| formula | symmetry | method | E_form [eV per atom] |
|---|---|---|---|
| orthorhombic Fe3Al2Si4 | #63 | r2SCAN | -0.3 |